Q: What does r²SCAN+rVV10 give for the reaction WCl4* + H2 → WHCl3* + HCl on TiN(111) with a full layer of O in the places of the next N, and H on one O in three, carrying the product of O-H* + WCl₅ → O-WCl₄* + HCl (0.93 nm² cell) (remark: the precursor's own reaction is doubtful)?
A: The W-H distance of the bond formed in the reaction, in the product geometry is 1.67 Å.